DFT results

## Y/Ta co-substituted Pca2₁ ZrO2 (Y on 6.25% of cation sites, Ta on 6.25% of cation sites), biaxially strained (-2%) (001) film, single Zr28Y2Ta2O64 SQS, coherent polarization reversal through the tetragonal structure
HSE06 on r2SCAN+rVV10 geometries results
remark: not checked against measurements
energy barrier for polarization reversal: 38.6 meV per formula unit

## wurtzite-type Al0.67Sc0.33N with yttrium substituted on 8.33% of the cation sites, zero stress, single Al28Sc16Y4N48 SQS, homogeneous polarization switching via the nonpolar h-BN-like phase
PBEsol results
remark: not checked against measurements
energy barrier for polarization reversal: 58.3 meV per formula unit
end-point energy difference of the switching path (final minus initial) at fixed dopant arrangement: 3.9 meV per formula unit

## P6_3mc ZnO, uniform switching path through layered-hexagonal, (0001) film, ε_biax = +1%
r2SCAN results
remark: not checked against measurements
energy barrier for polarization reversal: 199.0 meV per formula unit

## wurtzite-type AlN with chromium substituted on 33.3% of the cation sites, zero stress, single Al32Cr16N48 SQS, lowest-energy unconstrained switching path found, 48 f.u. reversed
LDA results
remark: not checked against measurements; a structure has almost no gap, so the k-mesh may be too coarse; the saddle is unconfirmed; an electronic state is unsure
energy barrier for polarization reversal: 78.1 meV per formula unit

## Hf0.5Zr0.5O2:Sn (Pca2₁, Sn on 18.8% of cation sites), zero stress, single Hf13Zr13Sn6O64 SQS, lowest-energy unconstrained switching path found, 32 f.u. reversed
r2SCAN+rVV10 results
remark: not checked against measurements; the saddle is unconfirmed
energy barrier for polarization reversal: 26.9 meV per formula unit

## wurtzite GaN with Zn on 2.08% of the cation sites and O on 2.08% of the anion sites, stress-free, one quasi-random Ga47ZnN47O cell, uniform polarization reversal through the layered hexagonal structure
r2SCAN+rVV10 results
remark: not checked against measurements
energy barrier for polarization reversal: 476.6 meV per formula unit
end-point energy difference of the switching path (final minus initial) at fixed dopant arrangement: 0.0 meV per formula unit

## Ta-doped polar orthorhombic (Pca2_1) ZrO2 with Ta on 12.5% of the cation sites and compensating vacancies on 3.12% of the cation sites, stress-free, one SQS (Zr27Ta4O64), homogeneous switching, polar layers become spacers and spacers become polar
HSE06 on r2SCAN+rVV10 geometries results
remark: not checked against measurements
energy barrier for polarization reversal: 42.5 meV per formula unit

## polar o-Hf0.5Zr0.5O2 with 6.25% of the cations replaced by Y and 1.56% of the O sites left vacant as compensation, (111)-oriented film at +2% epitaxial strain, biaxial, one Hf15Zr15Y2O63 special quasirandom structure, uniform switching in which polar layers become spacers and vice versa
HSE06 on r2SCAN+rVV10 geometries results
remark: not checked against measurements
energy barrier for polarization reversal: 27.2 meV per formula unit

## wurtzite AlN alloyed with Zn and Ti at 12.5% and 12.5% of the cation sites, respectively, zero stress, single Al36Zn6Ti6N48 SQS, lowest-energy unconstrained switching path found, 48 f.u. reversed
r2SCAN results
remark: not checked against measurements
energy barrier for polarization reversal: 74.5 meV per formula unit

## wurtzite-type AlN with indium substituted on 16.7% of the cation sites, ε = +2% (biaxial), (0001) film, Al40In8N48 SQS supercell, collective wurtzite-to-wurtzite inversion via the layered-hexagonal geometry
PBEsol results
remark: not checked against measurements
energy barrier for polarization reversal: 336.0 meV per formula unit
end-point energy difference of the switching path (final minus initial) at fixed dopant arrangement: 0.1 meV per formula unit
half of the polarisation reversal 2P_s along the c-axis: 120.6 μC cm⁻²

## wurtzite GaN with In on 33.3% of the cation sites, (0001) film at -3% biaxial strain, one quasi-random Ga32In16N48 cell, lowest unconstrained path found for polarization reversal in 48 formula units
HSE06 on r2SCAN+rVV10 geometries results
remark: not checked against measurements
energy barrier for polarization reversal: 107.3 meV per formula unit

## polar orthorhombic (Pca21) Hf0.5Zr0.5O2 with Ti on 6.25% of the cation sites, (111) film at +3% biaxial strain, one quasi-random Hf15Zr15Ti2O64 cell, lowest unconstrained path found for polarization reversal in 32 formula units
r2SCAN+rVV10 results
remark: not checked against measurements
energy barrier for polarization reversal: 13.2 meV per formula unit